Calculations on the L10 TiAl(101) / 7.2 F atoms per nm² / L10 TiAl(101) junction (stacking from bottom to top, close-packed rows parallel, leads aligned) with PBEsol + Landauer transport (remark: the same calculation in r2SCAN missed its lab check on sharp joins of pure metals; an idealized interface; its magnetic state is unsure) yield a Sharvin-corrected specific resistance of 2.49 fΩ m², a mean electron reflection probability of 68.4 % and an area-normalized Landauer conductance of 0.2747 ×10¹⁵ S/m².